{"formula": "a-SiO2 (4.1 OH/nm²)", "case": "RuO4 adsorbed on a full inhibitor layer of HCOOH (bound by HCOOH + OH* → CHO2* + H2O; 4.1 per nm²), less one molecule per cell,, 1.45 nm² periodic slab, gas held at 10 Pa", "xc": "transition-state theory on r²SCAN+rVV10", "remark": "not checked against measurements; one patch of a glass that a learned potential made; the slab has a lower form; with estimated vibrations", "log₁₀ of the equilibrium fractional surface coverage of the undissociated molecule at 250 °C, reactions excluded": -5.3}
{"formula": "clean Cu(111)", "case": "bis(ethylcyclopentadienyl)ruthenium adsorbed on a full inhibitor layer of 3-hexyne (bound by hexyne → C6H9* + ½ H2; 2.7 per nm²), less one molecule per cell,, 1.48 nm² periodic slab, gas held at 10 Pa", "xc": "transition-state theory on optB88-vdW//r²SCAN+rVV10", "remark": "not checked against measurements; with estimated vibrations", "log₁₀ of the equilibrium fractional surface coverage of the undissociated molecule at 250 °C, reactions excluded": -3.7}
{"formula": "H/Si(100)-(2×1) at one H per dimer atom", "case": "MoCl5 adsorbed, 1.18 nm² periodic slab, gas held at 10 Pa", "xc": "transition-state theory on optB88-vdW//r²SCAN+rVV10", "remark": "not checked against measurements", "log₁₀ of the equilibrium fractional surface coverage of the undissociated molecule at 250 °C, reactions excluded": -4.8}
{"formula": "amorphous HfO2 with 6.7 OH per nm²", "case": "(cyclopentadienyl)tris(dimethylamido)hafnium adsorbed on a full inhibitor layer of hexanethiol (bound by HexSH + OH* → C6H13S* + H2O; 4.2 per nm²), less one molecule per cell,, 1.19 nm² cell, gas at 10 Pa", "xc": "transition-state theory on rev-vdW-DF2//r²SCAN+rVV10", "remark": "not checked against measurements; one patch of a glass that a learned potential made; the reference layer relaxed to a lower form; with estimated vibrations", "log₁₀ of the equilibrium fractional surface coverage of the undissociated molecule at 250 °C, reactions excluded": -8.0}